DFT results

We ran EAM (force field) on L12 PtPd3 (Pm-3m) and found that its mixing energy relative to Pt and Pd in the Fm-3m structure is 21.34 meV/atom.